First-principles data

DFT-r2SCAN predicts that InHf₂₉N₄₀ (Cm, no. 8) has a net magnetic moment μ of 0.00 μB per atom.
DFT-PBEsol gives rock-salt GeSe a net magnetic moment μ of 0.00 μB per atom.
HSEsol gives Ag2GaAlSe4 (I-4) a net magnetic moment μ of 0.00 μB per atom.
DFT-r2SCAN predicts that BaPt₄P₆ (C2/c, no. 15) has a net magnetic moment μ of 0.00 μB per atom.
DFT-r2SCAN predicts that TlSrO₂ (R-3m, no. 166) has a net magnetic moment μ of 0.00 μB per atom.
DFT-r2SCAN gives SrLa5Al8Th2O24 (P-4m2) a net magnetic moment μ of 0.00 μB per atom.
r2SCAN+rVV10 gives N₂S₃O₂ (C2/c, no. 15) a net magnetic moment μ of 0.00 μB per atom.
r2SCAN+rVV10 predicts that Sr₄Mg₂WTeO₁₂ (P-1, no. 2) has a net magnetic moment μ of 0.00 μB per atom.
DFT-r2SCAN predicts that BaAl₄ (Cmcm, no. 63) has a net magnetic moment μ of 0.00 μB per atom.
r2SCAN+U gives Ac₂FeAlO₆ (R-3, no. 148) a net magnetic moment μ of 0.00 μB per atom.
DFT-PBEsol predicts that rhombohedral LaAlO₃ has a net magnetic moment μ of 0.00 μB per atom.
HSE06+D3 predicts that BiCuF₈ (C2/m, no. 12) has a net magnetic moment μ of 0.00 μB per atom.